At the DFT-PBE level, FeAsS (P21/c) shows a formation energy of -0.46 eV per atom.